compound, system, functional, remark, length of the new Si-Ge bond in the product [Å], length of the new H-Ge bond in the product [Å]
"bare silicon (001) wafer surface, 2×1 reconstructed", "reaction SiH2Cl2(g) → SiHCl2* + H* (dissociative adsorption) at neighbouring atoms of two dimers in one row (bare Ge and bare Ge), surface supercell of 2.36 nm²", r2SCAN+rVV10, "a state with two lone dangling bonds may have a lower, spin-polarized form", 2.36, 1.53